Calculated properties

| Compound | Case | Functional | Remark | Work function of the uncoated surface [eV] |
|---|---|---|---|---|
| clean Re(0001) | ordered monolayer of the carboxylic acid C9H18O2 (R-COOH → RCOO* + ½ H2, R = octyl), packing density 5.08 molecules/nm², 1 per supercell | optB88-vdW on rev-vdW-DF2 geometries | not checked against measurements; noisy by about 0.05 eV | 5.25 |
| bare TiC(100) | ordered monolayer of the carboxylic acid C7H6O2 (R-COOH → RCOO* + ½ H2, R = phenyl), 4.29 molecules per nm², 2 per cell | optB88-vdW on rev-vdW-DF2 geometries | not checked against measurements; noisy by about 0.05 eV | 4.69 |
| bare Ru(0001) | ordered monolayer of the carboxylic acid C7H5F9O2 (R-COOH → RCOO* + ½ H2, R = 1H,1H,2H,2H-perfluorohexyl), 2.27 molecules per nm², 1 per cell | optB88-vdW on rev-vdW-DF2 geometries | not checked against measurements; noisy by about 0.05 eV | 5.32 |
| clean W(110) | ordered monolayer of the alcohol C10H5F17O (R-OH → RO* + ½ H2, R = 1H,1H,2H,2H-perfluorodecyl), packing density 3.54 molecules/nm², 1 per supercell | optB88-vdW on rev-vdW-DF2 geometries | not checked against measurements; noisy by about 0.05 eV | 5.06 |
| clean Ni(111) | ordered monolayer of the carboxylic acid C9H18O2 (R-COOH → RCOO* + ½ H2, R = octyl), packing density 5.5 molecules/nm², 2 per supercell | optB88-vdW on rev-vdW-DF2 geometries | not checked against measurements; noisy by about 0.05 eV | 5.39 |
| clean Al(111) | ordered monolayer of the carboxylic acid C13H23F3O2 (R-COOH → RCOO* + ½ H2, R = 12,12,12-trifluorododecyl), packing density 3.63 molecules/nm², 1 per supercell | BEEF-vdW on rev-vdW-DF2 geometries | not checked against measurements | 4.28 |
| clean Ta(110) | ordered monolayer of the alcohol C10H5F17O (R-OH → RO* + ½ H2, R = 1H,1H,2H,2H-perfluorodecyl), packing density 3.72 molecules/nm², 2 per supercell | optB88-vdW on rev-vdW-DF2 geometries | not checked against measurements; noisy by about 0.05 eV | 4.99 |
| clean Ir(111) | ordered monolayer of the carboxylic acid C13H23F3O2 (R-COOH → RCOO* + ½ H2, R = 12,12,12-trifluorododecyl), packing density 3.14 molecules/nm², 1 per supercell | rev-vdW-DF2 | not checked against measurements | 5.79 |
| bare tetragonal W₂N(001), of the β-Mo₂N type | ordered monolayer of the thiol C4H10S (R-SH → RS* + ½ H2, R = butyl), packing density 5.46 molecules/nm², 1 per supercell | rev-vdW-DF2 | not checked against measurements | 4.23 |
| bare RuO2(110) | ordered monolayer of the carboxylic acid C7H6O2 (R-COOH → RCOO* + H*, R = phenyl, H* on a surface anion), 2.55 molecules per nm², 1 per cell | rev-vdW-DF2 | not checked against measurements; r2SCAN+rVV10's magnetism here may be an artefact | 5.68 |
| bare CoSi2(111), ending in a Si-Co-Si trilayer | ordered monolayer of the amine C4H11N (R-NH2 → RNH2*, R = butyl), packing density 4.1 molecules/nm², 2 per supercell | r2SCAN+rVV10 on rev-vdW-DF2 geometries | not checked against measurements | 5.34 |
| bare RuAl(110) surface | ordered monolayer of the carboxylic acid C8H8O2 (R-COOH → RCOO* + ½ H2, R = benzyl), packing density 3.19 molecules/nm², 2 per supercell | optB88-vdW on rev-vdW-DF2 geometries | not checked against measurements; r2SCAN+rVV10's magnetism here may be an artefact; noisy by about 0.05 eV | 4.92 |
| clean Mo(110) | ordered monolayer of the carboxylic acid C8H8O2 (R-COOH → RCOO* + ½ H2, R = benzyl), packing density 4.77 molecules/nm², 2 per supercell | optB88-vdW on rev-vdW-DF2 geometries | not checked against measurements; noisy by about 0.05 eV | 4.84 |
| clean Ti(0001) | ordered monolayer of the amine C6H7N (R-NH2 → RNH2*, R = phenyl), packing density 3.37 molecules/nm², 1 per supercell | BEEF-vdW on rev-vdW-DF2 geometries | not checked against measurements; r2SCAN+rVV10's magnetism here may be an artefact | 4.53 |
| clean Pt(111) | ordered monolayer of the carboxylic acid C13H26O2 (R-COOH → RCOO* + ½ H2, R = dodecyl), packing density 4.28 molecules/nm², 2 per supercell | optB88-vdW on rev-vdW-DF2 geometries | not checked against measurements; noisy by about 0.05 eV | 6.00 |
| bare WC(0001), ending in W | ordered monolayer of the amine C8H19N (R-NH2 → RNH2*, R = octyl), packing density 3.9 molecules/nm², 2 per supercell | optB88-vdW on rev-vdW-DF2 geometries | not checked against measurements; noisy by about 0.05 eV | 5.10 |